First-principles data

Calculations on a free-standing (101) film of 8 cation layers cut from polar orthorhombic (Pca21) Hf0.5Zr0.5O2 (polar axis c, Hf and Zr in alternate planes, with 1 × (O replaced by NH) on each face per 37 Å² cell) with r2SCAN+rVV10 (remark: not checked against measurements) yield an average bond length in cation layer 1 from the positive polar surface of 2.072 Å, an average bond length in cation layer 2 from the positive polar surface of 2.138 Å, an average bond length in cation layer 3 from the positive polar surface of 2.131 Å, an average bond length in cation layer 4 from the positive polar surface of 2.128 Å, an average bond length in cation layer 5 from the positive polar surface of 2.128 Å and an average bond length in cation layer 6 from the positive polar surface of 2.137 Å. Calculations on an unsupported 6-cation-layer (100) slab cleaved from ferroelectric o-HfO2 (Pca21) (polarization along c, H2O adsorbed on both sides, 3 per side per 25 Å² surface cell) with r2SCAN+rVV10 (remark: not checked against measurements; some molecules are loosely bound and turn easily; sensitive to the arrangement of H) yield an average bond length d_avg in cation layer 1 counted from the side where the vacuum level is higher of 2.130 Å, an average bond length d_avg in cation layer 2 counted from the side where the vacuum level is higher of 2.131 Å, an average bond length d_avg in cation layer 3 counted from the side where the vacuum level is higher of 2.131 Å, an average bond length d_avg in cation layer 4 counted from the side where the vacuum level is higher of 2.131 Å, an average bond length d_avg in cation layer 5 counted from the side where the vacuum level is higher of 2.131 Å and an average bond length d_avg in cation layer 6 counted from the side where the vacuum level is higher of 2.130 Å. Calculations on a free-standing rutile (P42/mnm) TiO2(110) slab with 4 cation layers (ε∥ = +2% (biaxial), no surface passivation) with r2SCAN+rVV10 (remark: not checked against measurements) yield an average nearest-neighbour bond length in cation plane 1 counted inwards from the surface (mean of upper and lower faces) of 1.932 Å and an average nearest-neighbour bond length in cation plane 2 counted inwards from the surface (mean of upper and lower faces) of 1.943 Å. Calculations on an isolated ZnO(100) slab of 5 cation planes built from the B1 (Fm-3m) phase (pristine surface) with r2SCAN+rVV10 (remark: not checked against measurements) yield an average nearest-neighbour bond length in cation plane 1 counted inwards from the surface (mean of upper and lower faces) of 2.125 Å, an average nearest-neighbour bond length in cation plane 2 counted inwards from the surface (mean of upper and lower faces) of 2.132 Å and an average nearest-neighbour bond length in cation plane 3 counted inwards from the surface (mean of upper and lower faces) of 2.127 Å. Calculations on an isolated MgO(100) slab of 8 cation planes built from the B1 (Fm-3m) phase (2×2 surface supercell (35 Å²), each surface carrying 1 additional O as peroxo species) with r2SCAN+rVV10 (remark: not checked against measurements) yield an average nearest-neighbour bond length in cation plane 1 counted inwards from the surface (mean of upper and lower faces) of 2.096 Å, an average nearest-neighbour bond length in cation plane 2 counted inwards from the surface (mean of upper and lower faces) of 2.092 Å, an average nearest-neighbour bond length in cation plane 3 counted inwards from the surface (mean of upper and lower faces) of 2.095 Å and an average nearest-neighbour bond length in cation plane 4 counted inwards from the surface (mean of upper and lower faces) of 2.093 Å. Calculations on an antipolar Pbca ZrO2 (100) slab in vacuum (6 cation layers) (Miller indices referred to a 10.1 × 5.3 × 5.1 Å cell, 2 NH3 adsorbed per 27 Å² surface cell on each side) with r2SCAN+rVV10 (remark: not checked against measurements) yield an average nearest-neighbour bond length in cation plane 1 counted inwards from the surface (mean of upper and lower faces) of 2.155 Å, an average nearest-neighbour bond length in cation plane 2 counted inwards from the surface (mean of upper and lower faces) of 2.147 Å and an average nearest-neighbour bond length in cation plane 3 counted inwards from the surface (mean of upper and lower faces) of 2.152 Å. Calculations on a free-standing α-Ga2O3(0001) slab (corundum, R-3c) with 5 cation layers (clean slab, indexed to a 5.0 × 5.0 × 13.4 Å bulk cell) with r2SCAN+rVV10 (remark: not checked against measurements) yield an average nearest-neighbour bond length in cation plane 1 counted inwards from the surface (mean of upper and lower faces) of 1.891 Å, an average nearest-neighbour bond length in cation plane 2 counted inwards from the surface (mean of upper and lower faces) of 1.988 Å and an average nearest-neighbour bond length in cation plane 3 counted inwards from the surface (mean of upper and lower faces) of 1.992 Å. Calculations on a free-standing rutile (P42/mnm) SnO2(101) slab with 6 cation layers (1 HF adsorbed on each surface per 27 Å² cell) with r2SCAN+rVV10 (remark: not checked against measurements) yield an average nearest-neighbour bond length in cation plane 1 counted inwards from the surface (mean of upper and lower faces) of 2.040 Å, an average nearest-neighbour bond length in cation plane 2 counted inwards from the surface (mean of upper and lower faces) of 2.061 Å and an average nearest-neighbour bond length in cation plane 3 counted inwards from the surface (mean of upper and lower faces) of 2.061 Å.